Ru2CaSe5 (space group P21)
functional: r2SCAN
energy of formation: -0.75 eV/atom

(010) ZrSiTe4 surface (space group Cmc21)
functional: r2SCAN+rVV10
ionization energy: 4.86 eV

FeCoCu2Be3 (space group I4mm)
functional: r2SCAN
volume: 9.8 Å³/atom

VTa3 (space group C2/m)
functional: r2SCAN
density: 14.38 g/cm³
energy above competing phases: 27 meV/atom
cohesive energy: 7.17 eV/atom
states at Fermi level: 0.72 per eV per atom

CrAs (space group P63/mmc), (20-21) surface
functional: r2SCAN
work function: 4.77 eV

GaTi2Si (space group P21)
functional: r2SCAN
density: 5.19 g/cm³
energy above competing phases: 14 meV/atom
cohesive energy: 4.89 eV/atom
states at Fermi level: 0.48 per eV per atom

ScPS4 (space group C2/c)
functional: r2SCAN+rVV10
density: 2.40 g/cm³
energy above competing phases: 19 meV/atom
cohesive energy: 4.42 eV/atom

V2HfSc4Li2N8 (space group P3m1), double counting: fixed, bands: r2scan, kelvin: 600
functional: r2SCAN+DMFT at 600 K with a fixed double counting
magnetic ions' share of the states at the poorer edge of the gap by DMFT, taken as 0 if there is no gap or a wide band sets it: 0.00 %

Fe3LaO6 (space group Iba2)
functional: r2SCAN, by a search for non-collinear orders
net moment with spins free to turn: 0.54 μB per formula unit

Cu2RhTi2Ge2Si2 (space group P4/nmm)
functional: r2SCAN
volume: 14.5 Å³/atom

NbY2S5 (space group P1)
functional: r2SCAN+rVV10
volume: 19.9 Å³/atom

MnMg2LiN4 (space group Pmn21)
functional: r2SCANh
volume: 11.6 Å³/atom

MgSrPF (space group P4/nmm)
functional: r2SCAN+rVV10
volume: 19.6 Å³/atom

VOF (space group P212121)
functional: r2SCAN+U
bulk modulus: 179 GPa

Cr2CN (space group P63/mmc)
functional: r2SCAN
lowest optical vibration at Γ: 161 cm⁻¹
highest vibration at Γ, without the longitudinal shift: 679 cm⁻¹

UInMn2O6 (space group R3)
functional: r2SCAN+U
density: 7.20 g/cm³
energy above competing phases: 9 meV/atom